monoclinic FeNbTi3 in C2/m, monoclinic
functional: r2SCAN
cell volume per atom: 15.5 Å3/atom

tetragonal Li2Se2Sr in I4_1/amd, tetragonal
functional: SevenNet-0+D3(BJ) (machine-learned potential)
cell volume per atom: 24.4 Å3/atom

orthorhombic SnSr3Te4 in Pmm2, orthorhombic, uniaxial [001] strain of -1%
functional: PET-OMat-S (machine-learned potential)
cell volume per atom: 36.9 Å3/atom

tetragonal Ge3O8Sn5 in P4mm, tetragonal, +0.75% biaxial strain parallel to (001)
functional: r2SCAN+rVV10
cell volume per atom: 16.0 Å3/atom

rhombohedral Ga7P4Sb3 in R3m, rhombohedral, -1.5% biaxial strain parallel to (11-20)
functional: PET-OMat-S (machine-learned potential)
cell volume per atom: 24.1 Å3/atom

orthorhombic AlCo5IrMo in Amm2, orthorhombic
functional: MACE-MPA-0 (machine-learned potential)
cell volume per atom: 12.1 Å3/atom

trigonal Hf2SSe5Ti in P3m1, trigonal, +0.5% biaxial strain parallel to (0001)
functional: r2SCAN+D3(BJ)
cell volume per atom: 23.7 Å3/atom

tetragonal AlMo5W4 in P4/mmm, tetragonal
functional: LDA
cell volume per atom: 15.2 Å3/atom

In2GeS in Pmn21, at 6 GPa
functional: r2SCAN
cell volume per atom: 20.7 Å3/atom

BaRhPO6 in P-31c
functional: r2SCAN
cell volume per atom: 13.5 Å3/atom

Cu6Sn in R-3m
functional: MACE-MPA-0 (machine-learned potential)
cell volume per atom: 13.5 Å3/atom

trigonal Al3As8Ga3In2 in P3m1, trigonal, 40% unlike-species pairs, P3m1 ordering
functional: HSE06
cell volume per atom: 24.2 Å3/atom